{"formula": "SiH3SiHSiH3/PtSi(011) (b < a < c setting, Si-terminated) with 6.3 Cl/nm² preadsorbed", "case": "simulation cell of 1.58 nm² in the surface plane", "xc": "rev-vdW-DF2", "shortest bond from adsorbate Si to surface Pt [Å]": 2.47, "longest Si-H bond length within the adsorbate [Å]": 1.50, "longest Si-Si bond length within the adsorbate [Å]": 2.38}